{"compound": "amorphous SiO₂ slab with an areal density of 4.1 OH per nm²", "system": "etch step (*O)2SiF(OH) + HF(g) + H2O(g) → (*O)2SiF2 + H2O(g) + H2O(g) (HF replacing OH, with H2O as the proton's relay), reactant-state bonds at one Si centre: r(Si–F) = 1.59 Å, r(Si–O) = 1.59/1.61/1.63 Å, cell area = 1.45 nm²", "method": "HSE06-D3(BJ)//r²SCAN+rVV10", "remark": "not checked against measurements; one patch of a glass that a learned potential made; one site of one small amorphous model; the reference surface relaxed to a lower form; the surface is metastable, as it has a lower form", "co-adsorption energy of both molecules before reaction (negative if bound) [eV]": -1.21, "reaction energy (from the separated reactants to the separated products) [eV]": -0.16}